Q: What does PBEsol on HSE06 geometries give for the complex formed by fluorine on the nitrogen site and aluminum on the gallium site in GaN (gallium mononitride) (charge +1, spin 1/2, about Cs symmetry, nucleus: Ga with 4 N at 1.94 to 1.95 Å, 3.13 Å from the atom with the most spin, mean of 2 alike) (remark: this charge is never the stable one; the isotropic part lacks core polarization)?
A: The isotropic ⁶⁹Ga hyperfine coupling a is 61.7 MHz and the axial ⁶⁹Ga hyperfine coupling b (A∥ = a + 2b) is 2.43 MHz.